Computed values

## potassium lithium aluminum phosphide (K2LiAlP2) (Ibam, #72), Co_Li center, in the growth environment that most promotes this defect
r2SCAN with HSE06 band edges results
remark: further charges may be stable
E_form at the VBM (q = +1): 0.18 eV
E_form at the VBM (q = 0): 1.09 eV
E_form at the VBM (q = -1): 3.66 eV
E_form at the VBM (q = -2): 6.67 eV

## MoSi2O6 (110) (C2/c, #15), O-terminated, with MoO beneath
r2SCAN+U results
site-projected magnetic moment of the outermost Mo atoms: 0.95 μ_B

## CaF2 (Fm-3m), O on F's site next to interstitial F
hybrid DFT (HSE06) results
remark: O_F–F_i(+1) has rearranged away from the named sites; the host may rearrange around O_F(+1)
binding energy Eb for O_F⁺¹ + F_i⁰ ⇌ (O_F-F_i)⁺¹ (isolated defects minus complex): 1.59 eV

## barium yttrium iron oxide (Ba2YFe3O8) (P4/mmm, #123), (103) surface plane, terminated by half a layer of O, with O and O beneath, from the bulk band edges
r2SCAN+U results
electron affinity χ: 3.23 eV

## wurtzite-stannite Cu2HgGeS4 (Pmn2_1, #31), Sb_Ge center
r2SCAN with HSE06 band edges results
number of singly occupied orbitals in the +1 charge state: 0.00
number of singly occupied orbitals in the 0 charge state: 1

## Cu3Ga2(SeO3)6 (P2_1/c, #14), V_O⁰ center, 4e site (0.02, 0.54, 0.25), under O-rich conditions
DFT (r2SCAN) results
energy of formation: 2.26 eV

## rubidium gadolinium copper sulfide (Rb2Gd4Cu4S9) (C2/m, #12), (001) surface plane, RbCuS-terminated, with S beneath and, on the other side, S-terminated, with Gd beneath
DFT (r2SCAN) results
avg. surface energy γs: 0.46 J/m2
average isotropic surface stress (positive = tensile): 0.1 N/m

## scandium palladium sulfide (ScPd5S) (P4/mmm, #123), (100) surface plane, Pd3S-terminated, with ScPd2 beneath
DFT (r2SCAN) results
work function Φ: 4.72 eV

## Ca3SiO (Imma, #74), V_O center
hybrid DFT (HSE06) results
remark: further charges may be stable
(+1/0) thermodynamic transition level above the valence band edge: 0.05 eV
(+1/0) thermodynamic transition level below the conduction band edge: 0.54 eV

## r-boron monosulfide, V_B center, in the growth environment that most promotes this defect
r2SCAN+rVV10 with HSE06 band edges results
remark: further charges may be stable
defect formation energy at mid-gap: 1.25 eV

## Ti2Pd2InBi intermetallic (I-42d, #122), (211) surface plane, TiIn-terminated, with Pd and TiIn beneath, from the bulk band edges
DFT (r2SCAN) results
electron affinity χ: 3.88 eV

## La2Cu2O2TeS (P4mm, #99), N_Te center, in the growth environment that most promotes this defect
r2SCAN with HSE06 band edges results
remark: further charges may be stable
E_form at the VBM (q = 0): 3.73 eV
E_form at the VBM (q = -1): 4.03 eV

## cesium hexaiodohafnate (111) (Fm-3m, #225), CsI3-terminated, with Hf beneath
r2SCAN+rVV10 results
surface energy γ: 0.14 J/m2

## titanite-type MnSi2O5
r2SCAN+U results
average volume per atom: 9.7 Å³ per atom

## AgCd2GaSe4 (I-42m), N on Se's site
DD-RSH-CAM results
remark: further charges may be stable
(0/-1) thermodynamic transition level above the valence band edge: 0.58 eV
(0/-1) thermodynamic transition level below the conduction band edge: 1.36 eV

## monoclinic zirconium(IV) oxide, La_Zr-Mg_Zr complex
hybrid DFT (HSE06) results
remark: the host may rearrange around La_Zr–Mg_Zr(0)
binding energy Eb for La_Zr⁰ + Mg_Zr⁰ ⇌ (La_Zr-Mg_Zr)⁰ (isolated defects minus complex): 1.07 eV

## Ni3GeTe2 (P6_3/mmc, #194)
r2SCAN+rVV10 results
area-normalized exfoliation energy: 30.0 meV/Å^2
E_exf per atom: 66 meV/atom
monolayer density of states at the Fermi level: 0.52 per eV per atom
single-layer work function Φ: 4.44 eV
vertical distance between the top and bottom atoms of a layer: 5.15 Å

## zinc phosphide (Zn7P10) (Fdd2, #43), Ge_P center, Wyckoff 16b, (x, y, z) = (0.05, 0.37, 0.6)
r2SCAN with HSE06 band edges results
(+1/0) thermodynamic transition level above the valence band edge: 0.50 eV
(+1/0) thermodynamic transition level below the conduction band edge: 1.61 eV
(0/-1) thermodynamic transition level above the valence band edge: 0.59 eV
(0/-1) thermodynamic transition level below the conduction band edge: 1.52 eV

## AlV3O9 (C2/c), F on O's site, site 8f at 0.17 0.04 0.85
r2SCAN with HSE06 band edges results
remark: further charges may be stable
number of singly occupied orbitals in the +1 charge state: 0.00
number of singly occupied orbitals in the 0 charge state: 1

## PtSe2 (R-3m), Pt and Se on each other's sites, charge: 0
r2SCAN+rVV10 results
swap energy ΔE_swap for two nearby atoms: 2.83 eV

## alpha-anhydrous magnesium sulfate, Cl_O center, 8g site at (0.23, 0.46, 0.25)
r2SCAN with HSE06 band edges results
number of singly occupied orbitals in the +1 charge state: 0.00
number of singly occupied orbitals in the 0 charge state: 1
number of singly occupied orbitals in the -1 charge state: 0.00

## potassium indium bromide (KInBr3) (P-3, #147), H_i center, in the growth environment that most promotes this defect
r2SCAN+rVV10 with HSE06 band edges results
defect formation energy at mid-gap: 1.65 eV

## CaN2F2 (001) (C2/m, #12), F-terminated, with Ca beneath, from the bulk band edges
hybrid DFT (HSE06) results
electron affinity χ: 1.85 eV

## Mn2Al3 intermetallic (P4_132, #213), dilute limit of Ru doping
DFT (r2SCAN) results
remark: it replaces Mn
solution energy at the solubility limit: 0.64 eV
solute misfit volume: 2.7 Å³ per solute atom